According to GGA-PBE, a (100)-oriented surface of orthorhombic MoMn [Cmmm] (t_film = 7.8 Å) has a surface energy of 2.44 J/m². According to GGA-PBE, the (11-20) surface of InGa2As2Sb [P3m1] (4.3 Å film) has a surface energy of 0.29 J/m². At the PET-OMAD-S (machine-learned potential) level, the (010) surface of Zr3Ti2C5 [C2/m] (9.2 Å film) shows a surface energy of 1.78 J/m². According to GGA-PBE, a (010)-oriented surface of orthorhombic MgGeN2 [Pna21] (t_film = 13.3 Å) has a surface energy of 1.62 J/m². At the LDA level, a (11-20)-oriented surface of rhombohedral SrTiNi2Sb2 [R3m] (t_film = 8.6 Å) (remark: doubtful: it includes the strain energy of another functional's geometry) shows a surface energy of 1.43 J/m². At the optB88-vdW level, a (11-20)-oriented surface of trigonal Ge3C [P3m1] (t_film = 5.5 Å) (remark: doubtful: it includes the strain energy of another functional's geometry) shows a surface energy of 0.53 J/m². According to GGA-PBEsol, the (001) surface of In2O3 [C2/m] (19.8 Å film) has a surface energy of 0.88 J/m². At the PET-MAD-S 1.6 (machine-learned potential) level, a (101)-oriented surface of tetragonal Mn2B [I4/mcm] (t_film = 4.8 Å) shows a surface energy of 3.87 J/m². At the GGA-PBE level, a (11-20)-oriented surface of trigonal LaTiTaO6 [P312] (t_film = 5.3 Å) shows a surface energy of 0.79 J/m². According to LAK, a (110)-oriented surface of B1 MgSe (t_film = 9.7 Å) (remark: doubtful: it includes the strain energy of another functional's geometry) has a surface energy of 0.79 J/m². According to GGA-PBE, the (11-20) surface of ZrTiN2 [R-3m] (4.7 Å film) (remark: doubtful: it includes the strain energy of another functional's geometry) has a surface energy of 2.68 J/m². At the PET-OMat-S (machine-learned potential) level, the (11-20) surface of PdNi [R-3m] (6.7 Å film) shows a surface energy of 1.73 J/m². According to r²SCAN, a (11-20)-oriented surface of hexagonal BaSi2 [P6/mmm] (t_film = 12.3 Å) (remark: doubtful: it includes the strain energy of another functional's geometry) has a surface energy of 0.31 J/m². According to PET-OMat-S (machine-learned potential), a (100)-oriented surface of orthorhombic Pt2GeSi [Pmn21] (t_film = 7.2 Å) has a surface energy of 1.18 J/m². At the GGA-PBE level, a (010)-oriented surface of orthorhombic LiZrNbCu [Pmm2] (t_film = 10.9 Å) shows a surface energy of 1.33 J/m². According to LAK, the (0001) surface of beta-Si3N4 [P63/m] (7.2 Å film) (remark: doubtful: it includes the strain energy of another functional's geometry) has a surface energy of 3.03 J/m². As measured, Si3N4 (phase not stated) has a mean surface energy of 1.8 J/m² (clean powder).